Calculated properties

compound; space group; experiment; theory; result
Ca5Rh3; P63/mcm, #193; -; r²SCAN; formation energy -0.3 eV per atom
MgIn14Sn; Amm2, #38; -; r²SCAN; volume 26 Å³ per atom
wurtzite ZnS; P63mc, #186; "ZnS (phase not stated): electronic permittivity = 5.1 (square of refractive index); ZnS (wurtzite, P63mc): size of the birefringence = 0.004 (single crystal, at 1400 nm); ZnS (zincblende, F-43m): refractive index = 2.25 (at 10600 nm)"; r2SCAN shifted to the HSE06 gap; "refractive index at long wavelengths 2.28; electronic permittivity 5.19; refractive index at 589 nm 2.36; birefringence at long wavelengths 0.017; birefringence at 589 nm 0.020; Abbe number 20"
NbNi6Cu5; P2/m, #10; -; r²SCAN; "interband ε2 (0.5 eV) 89; interband ε2 (0.75 eV) 72; interband ε2 (1 eV) 55; interband ε2 (1.25 eV) 47; interband ε2 (1.5 eV) 41; interband ε2 (2 eV) 26"
La2CoZnSb; P4/mmm, #123; -; r2SCAN+rVV10; "colour CIELAB (L*) 73; colour CIELAB (a*) 3; colour CIELAB (b*) -1; colour CIELAB (C*) 3"
Y4CoSn8; Pmm2, #25; -; r²SCAN; volume 25 Å³ per atom
Ca2NbIr4Ge3; P-4m2, #115; -; r²SCAN; "states at the Fermi level per eV per atom of its element (Ca 3d) 0.46; states at the Fermi level per eV per atom of its element (Nb 4d) 1.45; states at the Fermi level per eV per atom of its element (Ir 5d) 0.59; states at the Fermi level per eV per atom of its element (Ge 4s) 0.048; states at the Fermi level per eV per atom of its element (Ge 4p) 0.40"
Cu5Zn2Ga2; C2/m, #12; -; r²SCAN; "mean Bader basin volume (Cu) 12.7 Å³; mean Bader basin volume (Zn) 13.3 Å³; mean Bader basin volume (Ga) 14.3 Å³"
SrCuZn6; P4/mmm, #123; -; r²SCAN; "nearest neighbours (Cu–Zn) 2.49 Å; nearest neighbours (Zn–Zn) 2.56 Å; nearest neighbours (Sr–Zn) 3.25 Å"
POF; P21, #4; -; r2SCAN+rVV10; theoretical least direct gap 4.23 eV
Pd2Cm2O7; Fd-3m, #227; -; r²SCAN; formation energy -2.0 eV per atom
NiFeF4; Pnc2, #30; -; r2SCAN+U shifted to the HSE06 gap; "onset of direct absorption at 1 per μm 3.77 eV; theoretical onset above band gap 0.05 eV; onset of direct absorption at 10 per μm 5.73 eV; direct absorption at 589 nm 0.00 per μm; efficiency of an ideal solar cell 0.5 μm thick by direct absorption 0.3 %"